DFT results

compound & symmetry & expt. & method & result \\
\hline
Cs2Sn2BrCl5 & Cm & - & DFT-r2SCAN & lowest optical phonon at the zone centre (negative if imaginary) -69.85 cm⁻¹; mean electronic relative permittivity 3.428; long-wavelength refractive index (mean over directions) 1.851 \\
CaCl$_{2}$ (calcium chloride) & P4$_{2}$/mnm, no. 136 & CaCl2 (Pnnm): band gap 10.5 eV (single crystal, XPS and quantum yield) & DFT-PBEsol & calculated band gap 5.26 eV \\